Simulation summary

* PdAu6Cu (P4/mmm, #123), neutral missing gold atom (next to 8 Au and 4 Cu), 32-atom supercell: DFT-r2SCAN mean density of states in a window of roughly ±0.4 eV centred on EF 0.299 states/eV per atom
* Zr2MoSi2 (P4/mbm, #127): PBEsol+DMFT max. long-lived d moment (PM state) 0.104 Bohr magnetons, highest instantaneous on-site magnetic moment of the d electrons 1.747 Bohr magnetons, quasiparticle mass enhancement 1/Z 1.062
* Ni5Ga6 (C2/m), neutral O interstitial, 33-atom cell: r2SCAN+rVV10 mean density of states in a window of roughly ±0.4 eV centred on EF 0.376 states/eV per atom
* Ti6Al2C, (111) film, about 14 Å thick (on the ordered crystal's own axes), with Ga for the outermost Al: DFT-PBEsol calculated energy gap 0.0 eV
* Bi2AsSe (R-3m, #166), (11-20) facet, slab thickness = 10.2 Å: DFT-r2SCAN surface energy 0.2 J/m²
* VBr2I (Cmcm), S substituting for Br, 1 in 16: HSE06+D3(BJ) total magnetic moment per cell 15 Bohr magnetons, maximum atom-resolved spin moment 1.934 Bohr magnetons
* Na2AcSbTe4 (P2/m, #10), selenium substitutional on tellurium (next to 1 Ac, 3 Na and 2 Sb), substitution level 1/16: r2SCAN+D3(BJ)+SOC (remark: doubtful: it includes the strain energy of another functional's geometry) ΔE_sub -0.4 eV
* RbNa5As2 (Immm, #71), (010) facet, slab thickness = 13.4 Å: DFT-HSE06 CBM depth below vacuum 2.3 eV